triclinic ordered MoSe1.5Te0.25S0.25 in P1, #1 / DFT (LDA) (remark: doubtful: it includes the strain energy of another functional's geometry) / enthalpy of mixing ΔH_mix from the P-1 end members Mo2Se3Te and Mo2Se3S 3.335 meV/atom